Crystal  Space group  System  Method  Remark  Result
C at the asymmetric 35.4° grain boundary (1 -4 1)/(-11 -4 5) (Σ27) in bcc Mo  -  lowest arrangement found, 3.17 solute atoms per nm²  r2SCAN  not checked against measurements; the solute changed the boundary's structure  segregation energy from its most stable site in bulk Mo (negative if bound) (mean per solute atom) -2.41 eV
isolated neutral Cl–Sc atom pair  -  energies in the center-of-mass system, classical scattering by the repulsive branch of the lowest state identified  scalar-relativistic Hartree-Fock  not checked against measurements  momentum-transfer cross section (at 100 eV) 3.51 Å²; momentum-transfer cross section (at 300 eV) 2.00 Å²; momentum-transfer cross section (at 1000 eV) 0.915 Å²; momentum-transfer cross section (at 3000 eV) 0.400 Å²
the gas-phase dissociative electron attachment e⁻ + ZrF(NMe2)2 → ZrF(NMe2)⁻ + NMe2  -  -  r2SCAN-D4//ωB97X-D3(BJ)  not checked against measurements  thermochemical threshold energy at 0 K 3.30 eV
dissociation of adsorbed CH3N(CH2)CH3 into CH3N(CH2)CH2* and H* on Al-terminated RuAl(100)  -  -  rev-vdW-DF2  -  C-H distance in the transition state (breaking bond) 1.47 Å; magnitude of the transition state's imaginary frequency (rigid slab) 1356 cm-1; net Bader charge on the adsorbate in the transition state -1.41 e; zero-point correction to the forward barrier -0.17 eV
adsorbate-free Ru(0001)  -  Cl atom (bonded to Ti, and to Ru of the surface; one of 2 alike) of intact adsorbed TiCl4, adsorbate coverage of 0.99 per nm²  r2SCAN on r2SCAN+rVV10 geometries  -  Bader charge of Cl (ground state) -0.59 e; Bader charge of Cl (with the core hole, counting its charge) -0.03 e; adsorbate's gain of Bader electrons with the core hole (which overstates the charge transfer) 0.61
slab model of the tetragonal ZrO2 (112) surface (P42/nmc, free-standing, 8 cation layers)  -  orientation referred to a 3.6 Å × 3.6 Å × 5.2 Å cell, in-plane strain εxx = εyy = +3%, uncovered faces  r2SCAN on r2SCAN+rVV10 geometries  not checked against measurements; it may have no barrier to the lower form; only metastable  surface energy (mean of both faces, relative to the equally strained crystal) 1.60 J/m²; energy relative to the bulk monoclinic (P21/c) phase without strain 608.3 meV per cation; magnitude of the difference between its faces' vacuum levels 0.01 eV
SiC  P63mc  As on Si's site at the quadruple Shockley stacking fault (4,4) on (0001), 4H polytype, Zhdanov numbers counted towards the Si face, charge +1  HSE06 on r2SCAN geometries (VASP)  not checked against measurements; uncertain by about 0.01 eV from the potential step across the fault  segregation energy (on the site nearest the fault plane, negative if bound, from the bulk's cubic site, from the side of the polar fault on which the guest's energy is lower) 0.132 eV; segregation energy (on the lowest site near the fault, negative if bound, from the bulk's cubic site, from the side of the polar fault on which the guest's energy is lower) 0.089 eV
IrI(a) → Ir(a) + I(a) dissociation step on the Ir(111) facet  -  -  rev-vdW-DF2  this method missed its lab check  activation barrier from the adsorbed reactant 0.41 eV
the reaction Al(CH3)BrCl* → Al(CH3)Br* + Cl* on Al-terminated Al3Ta(110)  -  -  harmonic transition-state theory on optB88-vdW//rev-vdW-DF2  the same calculation in rev-vdW-DF2 missed its lab check on barriers; no saddle was found on the path  log10 of the forward rate constant in s⁻¹ (200 °C) 8.5; log10 of the forward rate constant in s⁻¹ (300 °C) 9.4; log10 of the forward rate constant in s⁻¹ (400 °C) 10.1; log10 of the reaction probability per collision from the gas (300 °C) 0.0
freestanding (101)-oriented Hf0.5Zr0.5O2 thin film 8 cation layers thick, cut from the ferroelectric orthorhombic Pca2_1 phase  -  polar axis c, Hf and Zr in alternate planes, at -3% biaxial strain, bare, faces named by its polarization as cut  r2SCAN+rVV10  not checked against measurements; the film left that phase as it relaxed, and what it became depends on the search; the k-mesh can miss a band edge  ionisation energy (polarization's positive face) 6.12 eV; ionisation energy (polarization's negative face) 6.30 eV; electron affinity (polarization's positive face) 2.67 eV; electron affinity (polarization's negative face) 2.86 eV; calculated band gap (counting any surface states) 3.45 eV
cubic BAs  F-43m  substitutional Be on the B site (Be_B), defects of charge -1, ignoring scattering from mobile carriers  PBEsol (partly with r2SCAN force constants) + T-matrix and Boltzmann transport  the same calculation in r2SCAN missed its lab check on dopants that give free carriers  threshold defect concentration (lowering the lattice thermal conductivity at 300 K by 10%) 1.8e+18 cm⁻³; threshold defect concentration (lowering the lattice thermal conductivity at 300 K by 50%) 2e+19 cm⁻³
the reaction Ni(tmeda)Cl* → Ni(tmeda)* + Cl* on Si-terminated NiSi2(111)  -  tmeda: tetramethylethylenediamine  RPBE//rev-vdW-DF2  the barrier may be far too high, as the path may not begin at the reactant's lowest pose; the top lies below the separated reactants or products  activation barrier from the adsorbed reactant -0.12 eV
amorphous HfO2 with 6.7×10¹⁴ OH/cm²  -  (cyclopentadienyl)tris(dimethylamido)hafnium adsorbed on a full inhibitor layer of benzenethiol (bound by PhSH + OH* → C6H5S* + H2O; 4.2 per nm²), less one molecule per cell,, 1.19 nm² periodic slab, gas held at 10 Pa  transition-state theory on optB88-vdW//r2SCAN+rVV10  not checked against measurements; one patch of a glass that a learned potential made; with estimated vibrations  log10 of the equilibrium fractional coverage by the intact molecule, ignoring reactions (250 °C) -4.8
Ni2Al3  P-3m1  antisite disorder, long-range order parameter 0.90, where 1 is ordered and 0 random, atoms at rest, averaged over directions  LDA + Kubo-Greenwood on PBEsol geometries  not checked against measurements  residual resistivity 38.5 μΩ cm
gas-phase negative-ion formation process CrO + e⁻ → O + Cr⁻  -  -  CCSD(T)//ωB97X-D3(BJ)  not checked against measurements; some of this molecule's thresholds have a large triples correction  thermochemical threshold energy at 0 K 3.95 eV
S at the symmetric Σ9 (114)[1-10] tilt GB in Cu (fcc)  -  substitutional (Cu replaced), solute loading 3.69 atoms per nm²  r2SCAN  a lower structure may exist  shortest S-Cu distance 2.40 Å; shortest S-S distance 2.53 Å; Bader charge of the S solute -0.59 e; expansion normal to the boundary, relative to the clean one 0.14 Å